{"formula": "orthorhombic Al₅InP₂As₃Sb", "sg": "No. 25", "xc": "HSE06", "remark": "doubtful: it includes the strain energy of another functional's geometry", "energy of mixing from In6P2As3Sb and Al6P2As3Sb in the Pmm2 structure [meV/atom]": 10.43}